Simulation summary

Q: What does rSCAN give for tetragonal GdPtSn$_{2}$ in P4/mmm, no. 123?
A: The density of states within about 0.2 eV of the Fermi level is 0.510 states/eV per atom, the spin polarisation near the Fermi level is -9.26 % and the largest spin moment on one atom is 6.814 μB.